DFT results

| compound | space group | method | volume per atom [Å^3/atom] |
|---|---|---|---|
| WGaS4 | C2/m | SevenNet-0 (machine-learned potential) | 20.2 |